First-principles data

GaInS₃ (P6₁, #169), +2% biaxial strain parallel to (0001), zero out-of-plane strain by DFT (r2SCAN) -> hole effective mass (harmonic mean over directions) 2.048 m₀, strain energy 3.509 meV atom⁻¹, mean in-plane normal stress in the tension-positive convention 1.260 GPa